| Crystal | Space group | System | Functional | Remark | E_f [eV] |
|---|---|---|---|---|---|
| zirconium titanium nitride ZrTiN2 | R-3m | neutral Ti on the Zr site, 32-atom cell, μ_i = μ_i(pure element) | DFT-r2SCAN | - | 0.08 |
| Na3BiSe4 | I-43m | neutral Se-on-Bi antisite, 32-atom cell, from the pure elements | DFT-PBEsol | - | 0.92 |
| SiGe5N8 | Cc | neutral Ge vacancy (site 3 of 5), 28-atom cell, from the pure elements | DFT-PBEsol | - | 9.45 |
| scandium gallium nitride ScGaN2 | R-3m | neutral Sc-site vacancy, 28-atom cell, μ_i = μ_i(pure element) | DFT-PBE | - | 8.15 |
| Na6O2BrCl | Fm-3m | neutral Na-site vacancy, 40-atom cell, μ_i = μ_i(pure element) | DFT-PBEsol | - | 2.83 |
| Fe4Co3Pd intermetallic | Im-3m | neutral Co on the Pd site, 32-atom cell, μ_i = μ_i(pure element) | optB86b-vdW | doubtful: it includes the strain energy of another functional's geometry | -1.30 |
| Ag6InSn intermetallic | P4/mmm | neutral Ag-site vacancy (site 1 of 2), 32-atom cell, μ_i = μ_i(pure element) | DFT-r2SCAN | - | 0.50 |
| Hg2SSe | P3m1 | neutral Se-site vacancy, -3% biaxial (0001) strain, 36-atom supercell, elemental reference states | DFT-PBEsol | doubtful | 1.56 |
| tin silicide SnSi7 | P-4m2 | neutral Sn on the Si site (site 1 of 4), 32-atom cell, Si-rich growth conditions | DFT-PBE | - | -0.14 |
| gallium aluminum phosphide Ga2AlP3 | P3m1 | neutral Al-site vacancy, 24-atom cell, μ_i = μ_i(pure element) | DFT (LDA) | doubtful: it includes the strain energy of another functional's geometry | 4.92 |
| PdTaNbS6 | Cm | neutral Nb interstitial, 27-atom cell, from the pure elements | PET-OMAD-S (machine-learned potential) | doubtful: it includes the strain energy of another functional's geometry | -1.03 |
| Ca3La3Pb2 intermetallic | R-3m | neutral La-site vacancy, 32-atom cell, μ_i = μ_i(pure element) | PBE+D3 | doubtful: it includes the strain energy of another functional's geometry | 1.37 |
| MoN | P63/mmc | neutral N vacancy, 32-atom cell, N-rich | rVV10 | doubtful: it includes the strain energy of another functional's geometry | 1.02 |
| TiWAl6 intermetallic | P4/mmm | neutral W-site vacancy, 32-atom cell, μ_i = μ_i(pure element) | SCAN | doubtful: it includes the strain energy of another functional's geometry | 0.67 |
| Ga2Te5 | I4/m | neutral H interstitial, 28-atom cell, Te-rich | DFT-PBEsol | - | 1.07 |
| In3AsSb2 | P3m1 | neutral In-site vacancy (next to 3 As and 1 Sb), 24-atom cell, μ_i = μ_i(pure element) | SevenNet-0 (machine-learned potential) | - | 1.83 |
| In4P3As | Amm2 | neutral In-on-P antisite (site 2 of 2), 32-atom cell, from the pure elements | r2SCAN+rVV10 | doubtful: it includes the strain energy of another functional's geometry | 2.59 |
| Mg4SSe3 | R3m | neutral Mg-site vacancy (site 2 of 4), 32-atom cell, μ_i = μ_i(pure element) | DFT (LDA) | - | 5.36 |
| cesium copper fluoride Cs2CuF6 | Fm-3m | neutral interstitial N atom, 36-atom cell, μ_i = μ_i(pure element) | SCAN | doubtful: it includes the strain energy of another functional's geometry | 0.87 |
| Pb5CdS5Te | P1 | neutral Pb-site vacancy (site 5 of 5), 24-atom cell, μ_i = μ_i(pure element) | RPBE | doubtful: it includes the strain energy of another functional's geometry | 1.49 |
| WMo3N4 | P-6m2 | neutral N vacancy (next to 3 Mo and 3 W), 32-atom cell, from the pure elements | PET-MAD-S 1.6 (machine-learned potential) | - | 1.59 |
| Cd2SeSO8 | Pm | neutral O-site vacancy (site 2 of 6), 24-atom cell, μ_i = μ_i(pure element) | revPBE+D3(BJ) | doubtful: it includes the strain energy of another functional's geometry | 0.96 |
| Pt3S2Se4 | C2/m | neutral Se-site vacancy (site 1 of 2), 27-atom cell, μ_i = μ_i(pure element) | PBE+D3(BJ) | - | 2.10 |
| Ca2MgCdN2I2 | Cmm2 | neutral Mg on the Ca site, 32-atom cell, μ_i = μ_i(pure element) | DFT-r2SCAN | doubtful: it includes the strain energy of another functional's geometry | 0.70 |
| bilayer iridate Sr3Ir2O7 | Ccce | neutral O-site vacancy (site 1 of 3), 48-atom cell, μ_i = μ_i(pure element) | DFT-r2SCAN | - | 4.01 |
| A15 Mo3Os | - | neutral Os-site vacancy, 32-atom cell, Mo-rich growth conditions | SevenNet-0 (machine-learned potential) | - | 1.81 |
| HfSSe | P2/m | neutral Hf self-interstitial, 24-atom cell, μ_i = μ_i(pure element) | LAK | doubtful: it includes the strain energy of another functional's geometry | 0.23 |
| gallium aluminum antimonide GaAl2Sb3 | P3m1 | neutral Ga on the Sb site (next to 1 Al and 3 Ga), 24-atom cell, μ_i = μ_i(pure element) | PET-MAD-S 1.6 (machine-learned potential) | - | 1.46 |
| SiGeO4 | Cmmm | neutral Ge-on-Si antisite, 24-atom cell, from the pure elements | DFT-PBE | - | 3.09 |
| titanium platinum selenide TiPtSe4 | P-3m1 | neutral Se-site vacancy (next to 3 Ti), 24-atom cell, μ_i = μ_i(pure element) | PBE+D3(BJ) | - | 2.94 |
| InAlN2 | P3m1 | neutral Al-on-In antisite, 36-atom cell, from the pure elements | MACE-MPA-0 (machine-learned potential) | - | -3.19 |
| Mo4S3Se5 | P3m1 | neutral S-site vacancy (site 3 of 3), 36-atom cell, μ_i = μ_i(pure element) | PET-OMAD-S (machine-learned potential) | doubtful: it includes the strain energy of another functional's geometry | 3.13 |